| crystal | system | theory | remark | principal ¹⁷O hyperfine value (smallest in size) [MHz] | principal ¹⁷O hyperfine value (middle in size) [MHz] | principal ¹⁷O hyperfine value (largest in size) [MHz] | core-polarization part of the isotropic ¹⁷O hyperfine coupling [MHz] |
|---|---|---|---|---|---|---|---|
| monoclinic hafnium(IV) oxide | N(O)–Nb(Hf) center, charge +1, spin 1/2, on the O site with 3 Hf at a mean 2.08 Å, about C1 symmetry, nucleus: O with 3 Hf at 2.04 to 2.13 Å, 2.79 Å from the atom with the most spin | HSE | this charge is never the stable one | -2.04 | -2.21 | -14.4 | 3.22 |